DFT results

Experimentally, CsTmCdTe3 (Cmcm) has a band gap of 2.01 eV (orthorhombic). orthorhombic CsTmCdTe3 in #63 was studied in DFT-HSE06 (remark: 4f levels left out), where its calculated least direct gap equals 2.31 eV.
monoclinic LiAsO3 in #15 was studied in DFT-HSE06, where its calculated band gap equals 5.31 eV.
orthorhombic Zn2Ru5Se10S2 in #31 was studied in DFT-r2SCAN, where its bulk modulus equals 123 GPa.
Within r²SCAN+U, MnCrF5 in C2/c is found to have a formation energy of -2.99 eV/atom.
Within DFT-r2SCAN, K3La(O2)3 in P63/mmc (no spin) is found to have a calculated band gap of 1.84 eV.
Within DFT-HSE06, orthorhombic SrCaBr2F2 in #51 is found to have a formation energy of -3.19 eV/atom.
trigonal EuMg2FeH8 in #164 was studied in DFT-HSE06, where its calculated least direct gap equals 2.06 eV.
Within DFT-HSE06, monoclinic SrI2 in #12 is found to have a calculated least direct gap of 5.10 eV.
Cu2MgO4 in Fd-3m (compare: mixture) was studied in RPBE against the same mixture, where its energy in RPBE above the mixture of its competing phases equals 108 meV per atom.
tetragonal LiMn2FeC in #123 was studied in DFT-r2SCAN, where its magnetic moment equals 0.00 μB/atom.
NaAgSnSe2 in P-3m1 was studied in HSEsol, where its magnetic moment equals 0.05 μB/atom.
Within DFT-r2SCAN, NbV2Ru in Fm-3m is found to have a formation energy of -0.25 eV/atom.